Within mBEEF, Fe2CrCSn [P4/mmm] is found to have a density of states within about 0.4 eV of the Fermi level of 0.665 states/eV per atom, a spin polarisation near the Fermi level of -24.69 % and a largest spin moment on one atom of 2.623 μB.

Cu5Pt4Co(100) surface [P-1] (thickness t = 8.5 Å) was studied in EAM (force field), where its surface energy equals 2.60 J/m2.

A neutral niobium antisite on the titanium site (site 1 of 3) in Ti3NbO8 [Pmm2] (24-atom host supercell) was studied in r2SCAN+SOC, where its density of states within about 0.4 eV of the Fermi level equals 0.527 states/eV per atom.

Within DFT (r2SCAN), a neutral vacancy on the rhodium sublattice in CoRhV6 [Pm-3] (32-atom host supercell) is found to have a mean outward shift of the defect site's first shell of neighbours of -0.020 Å and a largest shift of a host atom of 0.021 Å.

Within DFT (r2SCAN), a neutral Cu vacancy (site 2 of 3) in Sr2Cu4AsSb3 [P-4m2] (30-atom cell, from the pure elements) is found to have a formation energy of 0.28 eV.

Within hybrid DFT (HSE06), Cu3Au-type Cu3Pd(311) surface (thickness t = 6.6 Å) (remark: doubtful) is found to have a density of states within about 0.2 eV of the Fermi level of 0.257 states/eV per atom.

Within optB88-vdW, indium on the aluminum site in AlAgSe2O8 [C2/m] (site fraction 1/4) (remark: doubtful: it includes the strain energy of another functional's geometry) is found to have a substitution energy of 4.13 eV.

IrRuMnNb [F-43m] was studied in SevenNet-l3i5 (machine-learned potential) (remark: without LO-TO splitting), where its highest zone-center phonon equals 171 cm-1.

Within LDA+SOC, Ru3Cr [P6_3/mmc] is found to have a density of states within about 0.2 eV of the Fermi level of 1.048 states/eV per atom.

Within DFT (LDA), lithium on the zinc site in ZnCu6 [R-3] (site fraction 1/4) (remark: doubtful: it includes the strain energy of another functional's geometry) is found to have a substitution energy of 0.25 eV.

TaBa3NaO6 [R-3c] was studied in hybrid DFT (HSE06), where its calculated widest gap near the Fermi level equals 4.954 eV and its calculated gap between filled and empty levels equals 4.954 eV.

CoBaO3(100) surface [Cmcm] (thickness t = 8.5 Å) was studied in DFT-PBEsol, where its surface energy equals 0.59 J/m2.

Cr3Se4 [P-1] was studied in AM05, where its density of states within about 0.4 eV of the Fermi level equals 0.485 states/eV per atom and its largest spin moment on one atom equals 3.019 μB. Experiment gives Cr3Se4 (C2/m) an ordered moment of 3 μB (for Cr, 4.2 K, Cr II site).

NiNb2(100) surface [I4/mcm] (thickness t = 12.3 Å) was studied in hybrid DFT (HSE06), where its calculated band gap equals 0.00 eV.

ordered Sc1.5In0.5TiZnN [Fmmm] was studied in PET-OMat-S (machine-learned potential), where its formation energy equals -0.71 eV/atom.

Sr3Sn2GeF18 [Immm] was studied in DFT-PBEsol, where its electron effective mass equals 0.78 m_e.